Simulation summary

Q: What does r²SCAN+rVV10 give for Pb$_2$SiC (space group P-6m2)?
A: The average DOS within approximately ±0.2 eV of the Fermi level is 0.525 states/eV per atom and the mean Fermi velocity ⟨v$_F$⟩ is 3.555 10⁵ m/s.

Task: estimate the PBEsol result for Cd5SSe2Te2 (space group Imm2) (remark: doubtful).
Answer: average DOS within approximately ±0.2 eV of the Fermi level 0.196 states/eV per atom

Task: estimate the PBE result for an ultrathin sheet of LuNbSe$_4$ (uniaxially strained in-plane by +1.5%, normal to a shortest lattice vector).
Answer: average DOS within approximately ±0.2 eV of the Fermi level 0.153 states/eV per atom, strain energy 1.456 meV per atom and uniaxial stress as force per unit width (positive for tension) 0.782 N/m

Task: estimate the PBEsol result for CrNbS$_4$ (space group Cmmm) (uniaxially strained by +2% along [001]).
Answer: average DOS within approximately ±0.2 eV of the Fermi level 0.487 states/eV per atom, spin polarisation of the electronic states near the Fermi level 29.14 %, highest spin moment of any atom 2.208 Bohr magnetons, strain energy 2.369 meV per atom and σ (uniaxial, tension positive) 2.245 GPa

Q: What does PBEsol give for Nb$_6$BiSb (space group Pm-3) (sheared by +1.5% between the [001] and [110] axes)?
A: The average DOS within approximately ±0.2 eV of the Fermi level is 0.510 states/eV per atom, the strain energy is 0.951 meV per atom and the tangential stress is 1.073 GPa.

In experiments on unstrained BiFeO3 (perovskite, R3c), the ordered moment is 3.7 μB (for Fe, neutron diffraction).
Q: What does r2SCAN give for BiFeO$_3$ (space group R3c) (-0.5% isotropic strain within the (0001) plane) (remark: not the ground state)?
A: The average DOS within approximately ±0.2 eV of the Fermi level is 0.316 states/eV per atom, the spin polarisation of the electronic states near the Fermi level is -32.40 % and the highest spin moment of any atom is 3.686 Bohr magnetons.

Q: What does LDA give for Ru$_2$Ni (space group P-3m1)?
A: The average DOS within approximately ±0.2 eV of the Fermi level is 1.355 states/eV per atom and the mean Fermi velocity ⟨v$_F$⟩ is 3.775 10⁵ m/s.

Q: What does LDA give for PtPdGeSi (space group Pm) (uniaxially strained by -3% along [100])?
A: The average DOS within approximately ±0.2 eV of the Fermi level is 0.251 states/eV per atom.

Q: What does WC give for B1 SiC (+3% equibiaxial strain in (001), other strain components zero)?
A: The average DOS within approximately ±0.2 eV of the Fermi level is 0.183 states/eV per atom and the mean Fermi velocity ⟨v$_F$⟩ is 5.265 10⁵ m/s.

Q: What does PBEsol give for HfTiIr2Si4 (space group Pm)?
A: The average DOS within approximately ±0.2 eV of the Fermi level is 0.548 states/eV per atom.

Task: estimate the LDA result for Sc3RuIr2P3 (space group Amm2) (-1% biaxial strain in the (010) plane).
Answer: average DOS within approximately ±0.2 eV of the Fermi level 0.509 states/eV per atom, strain energy 3.603 meV per atom and ⟨σ$_∥$⟩ (tension positive) -4.020 GPa

Task: estimate the PBEsol result for ZrN (space group F-43m).
Answer: average DOS within approximately ±0.2 eV of the Fermi level 0.354 states/eV per atom and mean Fermi velocity ⟨v$_F$⟩ 6.608 10⁵ m/s

Q: What does r2SCAN give for tetragonal FeSi$_2$?
A: The average DOS within approximately ±0.2 eV of the Fermi level is 0.356 states/eV per atom and the mean Fermi velocity ⟨v$_F$⟩ is 2.468 10⁵ m/s.

Q: What does LDA give for Sr2TiNbO6 (space group P4/mmm) (+1.6% biaxial strain in the (100) plane)?
A: The average DOS within approximately ±0.2 eV of the Fermi level is 0.217 states/eV per atom.

Q: What does PBEsol give for β-PdH (+0.8% isotropic strain within the (001) plane)?
A: The average DOS within approximately ±0.2 eV of the Fermi level is 0.235 states/eV per atom, the mean Fermi velocity ⟨v$_F$⟩ is 7.709 10⁵ m/s, the strain energy is 0.415 meV per atom and the ⟨σ$_∥$⟩ (tension positive) is 1.065 GPa.

Q: What does PBEsol give for Zn$_2$Sn$_2$C$_3$ (space group R3m)?
A: The average DOS within approximately ±0.2 eV of the Fermi level is 0.143 states/eV per atom.